1. α-cristobalite SiO2(101) with 4.9 Cl per nm², (dimethylamino)trimethylsilane adsorbed, 1.63 nm² cell: rev-vdW-DF2//r2SCAN+rVV10 (remark: not checked against measurements) molecular adsorption energy (negative if bound) -0.38 eV